With transition-state theory on HSE06-D3(BJ)//r2SCAN+rVV10, we obtain for the ligand transfer F* + AlCl(CH3)2 → CH3* + AlFCl(CH3), which hands CH3 to a top Hf atom (originally bonded to 6 F; already with 2 CH3 in place of as many F) on (100) facet of HfF₄ (simulation cell with a 1.52 nm² cross-section parallel to the surface) (remark: r2SCAN+rVV10 missed its lab check on barriers; a lower path may exist; the barrier may be largely the molecule's release from another site; the products lie above the transition state) a log10(rate/s⁻¹) per free site, from the gas at 1 Torr and 350 °C of -7.6, a log10 k (k in s⁻¹) at 150 °C, starting from the adsorbed state of -14.0, a log10 k (k in s⁻¹) at 250 °C, starting from the adsorbed state of -9.1 and a log10 k (k in s⁻¹) at 350 °C, starting from the adsorbed state of -5.7.